compound & case & functional & remark & energy of the transition state measured from the separated neutral dangling bond, H2 gas molecule and hole at the top of the GaN valence band [eV] \\
\hline
Si2=N• dangling bond near the Si3N4/polar GaN interfaces & 1.8 Å into the amorphous Si3N4 from interface 2, the N face, (000-1), of GaN against Si3N4, total charge +1, reaction: among the atoms of N-H + H on an anion, a step that breaks N-H, N-Si and N-H and forms N-H, N-Si and N-H & HSE06 hybrid DFT & one path at one site in one model; a more direct path may be much lower; more than one step, with one saddle converged; not checked against measurements & -3.09 \\